{"compound": "aqueous [Ir(C2O4)(H2O)4]⁺", "system": "octahedral, singlet, ligand bound by 2 carboxyl O; ligand, in any protonation state: oxalate", "method": "ωB97M-V/SMD//B3LYP-D4 with no outer waters", "Wiberg bond index (WBI) for Ir–O(carboxyl)": 0.47, "smallest Wiberg bond order among the Ir–OH2 bonds": 0.33, "largest Ir–O(water) Wiberg bond index": 0.38}
{"compound": "dissociation of adsorbed CH2CHCHCH into adsorbed CHCHCHCH and H on the Hf/N-terminated HfN(100) surface", "method": "r2SCAN+rVV10//rev-vdW-DF2", "remark": "not checked against measurements", "reaction energy relative to isolated adsorbed species, without coadsorbate interactions [eV]": 0.01}
{"compound": "wurtzite AlN", "space_group": "P63mc", "system": "Li on Al's site next to interstitial H, charge -1, C3v symmetry", "method": "r2SCAN", "H–N bond length at the defect [Å]": 1.012, "d(H···N) from the defect H to the closest acceptor it faces [Å]": 2.567, "Li–H bond length at the defect [Å]": 1.751, "total spin moment m_spin [μ_B]": 0}
{"compound": "α-cristobalite SiO2(101) with 4.9 single silanols per nm²", "system": "band of the antisymmetric C-H stretch of CH3 bonded to Si (6 modes per cell) at the reacting site before the step O-SiMe3* + Al2Me6 → O-Al2Me5* + SiMe4 (earlier: SiMe3(NMe2) binds at O-H and loses NMe2 as HNMe2), 1.6 nm² cell", "method": "r2SCAN+rVV10", "remark": "such values missed their lab check in r2SCAN+rVV10", "harmonic freq. (intensity-weighted avg.) [cm^-1]": 3094, "Morse-estimated fundamental ν_01 [cm^-1]": 2968, "vibrational wavenumber in the harmonic approximation with hydrogen exchanged for deuterium [cm^-1]": 2288}